DFT results

rhombohedral MgMn4S3Se2 (No. 160) by MACE-MPA-0 (machine-learned potential) (remark: not the ground state) -> ΔH_f -0.7 eV/atom
IrCu2Al4 (Cmmm) by RPA@r²SCAN -> ΔH_f -0.5 eV/atom
trigonal CdGeTeO6 (No. 149) by DFT-r2SCAN -> ΔH_f -1.5 eV/atom
tetragonal MgSbAlTe4 (No. 82) by MS2 (remark: doubtful: it includes the strain energy of another functional's geometry) -> ΔH_f -0.3 eV/atom
hexagonal Au2SnSb (No. 187) by AM05 -> ΔH_f -0.1 eV/atom
monoclinic YO2 (No. 12) by DFT-HSE06 (remark: doubtful: it includes the strain energy of another functional's geometry) -> ΔH_f -3.2 eV/atom
monoclinic Hf2ZrScNb4 (No. 8) by TM (remark: doubtful: it includes the strain energy of another functional's geometry) -> ΔH_f 0.1 eV/atom
orthorhombic Al3BAs3Sb (No. 38) by DFT-PBEsol -> ΔH_f -0.1 eV/atom
WRu6Ti5 (Cmmm) by MS-PBEl -> ΔH_f -0.7 eV/atom
Co4NiPt3 (Cm) by DFT-PBEsol -> ΔH_f 0.0 eV/atom
rhombohedral CaZnPH (No. 166) by AM05 (remark: doubtful: it includes the strain energy of another functional's geometry) -> ΔH_f -0.7 eV/atom
monoclinic Cu3AsTe4 (No. 6) by DFT-r2SCAN -> ΔH_f 0.0 eV/atom
monoclinic Y4Pt4Ga (No. 12) by r²SCAN+rVV10 -> ΔH_f -1.2 eV/atom
monoclinic TiMoSe4 (No. 8) by HSE06+D3(BJ) -> ΔH_f -0.9 eV/atom
cubic Ta6AgAu (No. 200) by DFT-HSE06 (remark: doubtful: it includes the strain energy of another functional's geometry) -> ΔH_f 0.1 eV/atom
tetragonal Na5InF8 (No. 82) by PET-MAD-S 1.6 (machine-learned potential) -> ΔH_f -2.9 eV/atom